Computed values

Calculations on V5C2 (No. 15) with DFT (r2SCAN) yield a single-crystal elastic constant C11 of 498 GPa, a single-crystal elastic constant C12 of 162 GPa, a single-crystal elastic constant C13 of 150 GPa, a single-crystal elastic constant C22 of 421 GPa, a single-crystal elastic constant C23 of 181 GPa and a single-crystal elastic constant C33 of 474 GPa.
With r²SCAN+rVV10, we obtain for TlSbH2Cl8 (No. 2) a [1−10]-direction electron mass of 2.0 mₑ, a [110]-direction electron mass of 20 mₑ and a conduction-band effective mass normal to the (001) plane of 47 mₑ.
With DFT (r2SCAN), we obtain for HfPdAs (No. 139) a formation enthalpy of -0.83 eV per atom.
Calculations on BaRh3P2 (No. 12) with DFT (r2SCAN) yield a calculated band-gap energy of 0.00 eV.